Formula, Space group, Case, Method, Result
tetragonal CsSrLaNi6P6, P4/nmm, -, r2SCAN, "signed spin polarisation of the current (majority +, minority −) 0.00 %; minimum directional plasma frequency 0.26 eV; maximum directional plasma frequency ωp,max 4.94 eV; ρ0λ 14.4 10⁻¹⁶ Ω m²; resistivity × electron MFP, best axis 9.6 10⁻¹⁶ Ω m²; Fermi velocity (RMS average) 4.50 10⁵ m/s"
ScIrSe3, P21/c, no spin, r2SCAN, bulk modulus K 98 GPa
NaCl-type scandium monosulphide, -, -, r2SCAN, net magnetization 0.0 μB/atom
zircon-type tantalum orthoborate, -, temperature: 300, Boltzmann equation in r2SCAN, "directionally averaged lattice thermal conductivity κL at 300 K from the r2SCAN phonon BTE 46.01 W m⁻¹ K⁻¹; κ_lat along the lowest-conductivity axis (T = 300 K, BTE, r²SCAN) 43.09 W m⁻¹ K⁻¹; κL,max/κL,min at 300 K (r2SCAN, BTE) 1.20; r2SCAN Boltzmann-equation mean phonon linewidth relative to frequency at 300 K 0.65 %; wave-like tunneling fraction of the lattice thermal conductivity at 300 K from the Boltzmann transport equation with r2SCAN 1.00 %"